| Crystal | Case | Theory | Remark | Result |
|---|---|---|---|---|
| 3C polytype of SiC (F-43m) with thallium substituting for 3.12% of the silicon at a dopant density of 1.5×10²¹ cm⁻³ | neutral dopants in a periodic supercell, undoped r2SCAN lattice parameters, without SOC | HSE06 on r²SCAN geometries | not checked against measurements; its carriers are neither clearly free nor bound | magnetic moment per dopant 1 μB; magnetic moment on Tl 0.07 μB; magnetic moment on Tl's neighbors 0.30 μB |
| monoclinic Ga2O3 (β phase, C2/m) with a substitutional Ce density of 6.3×10²⁰/cm³ (1.67% of the Ga lattice sites) | neutral dopants periodically arranged on sites with 6-fold oxygen coordination, undoped lattice constants from r2SCAN, SOC omitted | TASK on r²SCAN geometries | not checked against measurements; dopant states pin the Fermi level, so the carrier count is an estimate | magnetic moment per dopant 0.83 μB; magnetic moment on Ce 0.79 μB; magnetic moment on Ce's neighbors -0.04 μB |
| 2H-WS2:Cl (P63/mmc, [Cl] = 7.7×10²⁰ cm⁻³, 2.08% of S sites) | bulk layered host, neutral dopants in periodic supercell geometry, lattice held at undoped r2SCAN+rVV10 values, site sym. 3m, w/o SOC | TASK on r²SCAN+rVV10 geometries | not checked against measurements; another form is close in energy, and other methods may prefer it; its carriers are neither clearly free nor bound | magnetic moment per dopant 0.75 μB; magnetic moment on Cl 0.03 μB; magnetic moment on Cl's neighbors 0.53 μB |
| MgZnO2, Pmc2₁ phase, with 6.25% of Zn replaced by W (1.3 × 10^21 cm^-3) | ordered alloy, periodic array of neutral dopants, at the undoped r2SCAN lattice, site symmetry 1, no spin-orbit coupling | r2SCAN | not checked against measurements; another form is close in energy, and other methods may prefer it | magnetic moment per dopant 2 μB; magnetic moment on W 1.39 μB; magnetic moment on W's neighbors 0.13 μB |
| Re-doped InGaZnO4 (R3m, 11.1% of In sites substituted, 1.4×10²¹ cm⁻³) | crystalline, Ga and Zn in distinct layers, ordered neutral dopants, lattice constants fixed at pristine r2SCAN values, SOC neglected | r2SCAN | not checked against measurements | magnetic moment per dopant 2.98 μB; magnetic moment on Re 2.40 μB; magnetic moment on Re's neighbors 0.15 μB |
| InAlP2 (P-4m2) containing 1.4×10²¹ Ge atoms/cm³ in place of 12.5% of the Al atoms | periodically doped ordered alloy, neutral impurities, r2SCAN cell parameters from before doping, excluding SOC | LAK on r²SCAN geometries | not checked against measurements | magnetic moment per dopant 0.99 μB; magnetic moment on Ge 0.20 μB; magnetic moment on Ge's neighbors 0.31 μB |
| InAlP2 (P-4m2) with Si on 6.25% of the P sites (1.4×10²¹ cm⁻³) | ordered alloy, periodic array of neutral dopants, at the undoped r2SCAN lattice, no spin-orbit coupling | LAK on r²SCAN geometries | not checked against measurements | magnetic moment per dopant 0.87 μB; magnetic moment on Si 0.12 μB; magnetic moment on Si's neighbors 0.12 μB |
| ZnSe (F-43m) with 6.25% of the Zn atoms replaced by Ga (1.4×10²¹ cm⁻³) | neutral dopants in a periodic supercell, undoped r2SCAN lattice parameters, without SOC | TASK on r²SCAN geometries | not checked against measurements; its carriers are neither clearly free nor bound | magnetic moment per dopant 1 μB; magnetic moment on Ga 0.36 μB; magnetic moment on Ga's neighbors 0.31 μB |
| 2H-WSe2 (P63/mmc) with Fe on 4.17% of the W sites (6.7×10²⁰ cm⁻³) | bulk layered crystal, periodic array of neutral dopants, at the undoped r2SCAN+rVV10 lattice, site symmetry -6m2, no spin-orbit coupling | r²SCAN on r²SCAN+rVV10 geometries | not checked against measurements; another form is close in energy, and other methods may prefer it | magnetic moment per dopant 2 μB; magnetic moment on Fe 3.23 μB; magnetic moment on Fe's neighbors 0.33 μB |
| 2H-MoS2 (P63/mmc) with F on 1% of the S sites (3.7×10²⁰ cm⁻³) | bulk layered crystal, periodic array of neutral dopants, at the undoped r2SCAN+rVV10 lattice, site symmetry m, no spin-orbit coupling | r²SCAN on r²SCAN+rVV10 geometries | not checked against measurements; another form is close in energy, and other methods may prefer it | magnetic moment per dopant 1 μB; magnetic moment on F 0.05 μB; magnetic moment on F's neighbors 0.83 μB |
| V-doped InGaZnO4 (R3m, 11.1% of Ga sites substituted, 1.4×10²¹ cm⁻³) | periodically doped crystal, Ga and Zn segregated by layer, neutral dopants in a C_s configuration, cell held at the pristine r2SCAN size and shape, no spin-orbit interaction | TASK on r²SCAN geometries | not checked against measurements; another form is close in energy, and other methods may prefer it | magnetic moment per dopant 2 μB; magnetic moment on V 1.95 μB; magnetic moment on V's neighbors -0.09 μB |
| SiGe (F-43m) with 6.25% of the Ge atoms replaced by Mg (1.5×10²¹ cm⁻³) | ordered alloy at its undoped r2SCAN lattice constants, regularly spaced neutral dopants with local -43m symmetry | r2SCAN | not checked against measurements; the moment in the relaxation may come from a coarse k-mesh | magnetic moment per dopant 0.89 μB |